HSE predicts that the (11-20) surface of YLuO3 (space group R3c) (8.5 Å film) has a mean NN distance of 2.164 Å, an extent of the slab's atomic coordinates along the surface normal of 7.264 Å and a minimum distance between any two atoms of 2.116 Å.

HSE gives a (010) slab of discandium trisulfide (space group C2/c) (5.4 Å thick film) a mean NN distance of 2.439 Å, an extent of the slab's atomic coordinates along the surface normal of 3.573 Å and a minimum distance between any two atoms of 2.399 Å.